Calculated properties

formula  system  method  remark  result
α-cristobalite SiO2(101) with 4.9 single silanols per nm²  reaction O-VO(OiPr)2* + H2O → O-VO(OH)(OiPr)* + iPrOH (co-reactant's ligand exchange; following O-H* + VO(OiPr)3 → O-VO(OiPr)2* + iPrOH; the grafted V is bonded to one O of the surface), 1.63 nm² cell  r2SCAN+rVV10  the reference surface relaxed to a lower form  transition-state interatomic distance of the V–O bond made in the reaction 2.03 angstrom; TS bond distance H-O, shorter of the two bonds formed in the reaction 1.14 angstrom; TS bond distance H-O, longer of the two bonds formed in the reaction 1.44 angstrom; R(O-H) in the transition-state geometry, shorter of the two bonds broken 1.04 angstrom; TS bond length of the longer of the two O–H bonds that are cleaved 1.27 angstrom; TS bond length of the V–O bond that is cleaved 2.04 angstrom
isolated slab with 6 metal-atom layers built from bulk ferroelectric Pca21 HfO₂ in the (100) orientation  polar axis c, 1×2 cell, bare, doped with 1 N for O and 1 F for O per 51 Å² cell, dopants in the middle layers  r2SCAN+rVV10  not checked against measurements; the doped film is only metastable; the k-mesh can miss a band edge  IP (surface with the higher vacuum level) 7.66 eV; ionisation energy on the lower-vacuum-level side 7.54 eV; electron affinity (EA) at the higher-vacuum-level face 3.50 eV; electron affinity Eea of the termination with the lower vacuum energy 3.38 eV; calculated bandgap energy (counting any surface states) 4.2 eV